## InGaZnO4 (amorphous), Zn atom (with a share of the trapped electrons; neighbours O at 2.00, 2.11 and 2.12 Å; nearest metal Zn at 2.53 Å; 1.54 Å from the defect) at an O vacancy holding one H (charge -1; as H on metal; the missing O was bonded to 3 In and 1 Zn; nearest metals Zn at 1.5 Å, Zn at 1.7 Å, Zn at 1.8 Å, Zn at 2.4 Å and Zn at 3.2 Å)
LAK on r2SCAN geometries results
remark: such values missed their lab check; a learned potential made the glass; metals trap two of the electrons, and in HSE06 such forms are almost never as stable as charge +1; includes a lasting rearrangement of the glass
⁶⁷Zn quadrupole coupling C_Q (eQV_zz/h): -14.7 MHz
asymmetry parameter η of the electric field gradient tensor: 0.54